phonons alone in r²SCAN, at 300 K predicts that cubic CaNbPd6 [Fm-3m, cubic] (spin-orbit: if heavy) has a resistivity due to phonon scattering at 300 K, calculated with the r2SCAN functional and any correction for spin-orbit interaction of 6.61 uOhm cm and a r2SCAN electron mean free path at 300 K, including any spin-orbit correction of 41.0 nm. HSE gives rhombohedral Pb12Bi2Se15 [R-3m, rhombohedral] a calculated direct band gap of 0.65 eV. r²SCAN predicts that tetragonal BaN4 [P4_2/mnm, tetragonal] (remark: the magnetic order is undecided) has a total magnetic moment per atom of 0.00 μ_B/atom. r²SCAN+U gives monoclinic FeScF5 [C2/c, monoclinic] a frequency of the softest optical mode at the Brillouin-zone center of 46 cm-1. HSE gives monoclinic Ba4AlTaO8 [P2_1/c, monoclinic] a calculated direct band gap of 5.02 eV and a calculated band gap with SOC of 5.00 eV. r²SCAN gives a (001)-oriented surface of monoclinic LuCuZnAs2 [P2/m, monoclinic] an electron work function of 3.96 eV. Boltzmann transport with scattering in proportion to the density of states (r²SCAN's bands fitted to HSE06's, with spin-orbit coupling) gives trigonal Cu2AuVSe4 [P3_1, trigonal] (temperature: 600, bands: hse06, doping: 19) a Seebeck coefficient at 600 K and an electron concentration of 10¹⁹ cm⁻³ (scattering rate proportional to the DOS) of -516 uV/K and a p-type Seebeck coefficient S (10¹⁹ cm⁻³, 600 K, DOS-proportional scattering) of 386 uV/K. r²SCAN+U predicts that CrVO4 [Imma] has a lowest optical phonon frequency of 131 cm-1. r²SCAN predicts that orthorhombic V2Mn3Fe4Si3 [Imm2, orthorhombic] has a theoretical density of 7.33 g/cm³, an energy relative to competing phases of 33 meV per atom, an E_coh of 4.64 eV/atom and a total DOS at the Fermi energy of 0.22 per eV per atom. r²SCAN predicts that ScZr2B4C [P63/mmc] has an electrical resistivity due to phonon scattering at 300 K in the direction of highest conductivity, calculated with r²SCAN of 11.64 uOhm cm. r²SCAN gives hexagonal SnAs [P6_3/mmc, hexagonal] a total magnetic moment per atom of 0.00 μ_B/atom. r²SCAN gives orthorhombic Ti3Sn7O20 [Cmmm, orthorhombic] a volume of 11.6 Å³/atom. r²SCAN predicts that a (101)-oriented surface of monoclinic NaY2Mg2AsS4 [C2/m, monoclinic] has a specific surface energy of 0.52 J/m^2. r²SCAN+U gives monoclinic NbVO4 [C2/m, monoclinic] a calculated direct band gap of 1.52 eV. r²SCAN predicts that rhombohedral Ho2Mg3Ga6Al9 [R-3m, rhombohedral] (remark: 4f levels left out) has a calculated energy gap of 0.00 eV. Boltzmann equation in the hybrid HSE06, with B's mass set to 28.1 gives NbBO4 [I41/amd] (temperature: 300, mass of: B, mass: 28.1) a proportion of lattice thermal conductivity due to interband phonon tunnelling at 300 K (Boltzmann transport, HSE06, modified mass for one element) of 1.17 %, a proportion of heat-carrying phonon scattering due to 4-phonon interactions at 300 K (Peierls-Boltzmann equation, HSE06 hybrid functional, one element assigned a different mass) of 2.2 %, a MFP above which phonons carry half of the heat at 300 K (HSE06 Boltzmann transport, mass of one element altered) of 81.6 nm, a lattice thermal conductivity along the a axis at 300 K from the Boltzmann transport equation using HSE06, with the mass of one element altered of 33.95 W/m·K, a κ_L along b at 300 K (BTE, HSE06, one element's mass modified) of 33.95 W/m·K and a c-axis κ_L at 300 K (HSE06, phonon BTE, one element's mass modified) of 48.10 W/m·K. r²SCAN+rVV10 predicts that monoclinic Ag2HgP8 [P2_1/c, monoclinic] has a total magnetic moment per atom of 0.00 μ_B/atom. r²SCAN gives monoclinic Co4SiP3 [Pm, monoclinic] a formation enthalpy of -0.52 eV/atom. r²SCAN predicts that the (30-32) surface of PdPtSi [P-62m] has a specific surface energy of 1.58 J/m^2. r²SCAN+rVV10 predicts that the (013) surface of Sm3Bi7 [Immm] has an electron work function of 4.07 eV. HSE gives Cu3ScGa2O6 [C2/m] a frequency of the highest optical mode at Γ calculated with the HSE06 hybrid functional, neglecting LO–TO splitting of 717 cm-1, an IR intensity of the strongest mode (HSE06) of 2379 km/mol per formula unit, a total IR intensity per unit volume (HSE06) of 51.57 km/mol per Å³, a HSE06 intensity of the strongest IR band as a share of the total IR intensity of 33 % and a ν (strongest IR line, HSE06) of 363 cm-1. r²SCAN+rVV10 gives the (001) surface of V2O5 [P4] (remark: may be polar) a specific surface energy of 0.32 J/m^2. r²SCAN gives triclinic LiCaTiTaO6 [P-1, triclinic] a theoretical density of 5.62 g/cm³ and an E_coh of 6.50 eV/atom. r²SCAN+rVV10 gives orthorhombic BF3 [Cmc2_1, orthorhombic] a theoretical density of 2.33 g/cm³ and an E_coh of 5.21 eV/atom. When BF3 (phase not stated) is measured, the density is 1.87 g/cm³ (143 K, solid, relative density).